Au1 K1 Te1 in Pmma
functional: DD-r²SCANH with spin-orbit coupling
excess of the least direct gap over the band gap by DD-r2SCANH: 0.03 eV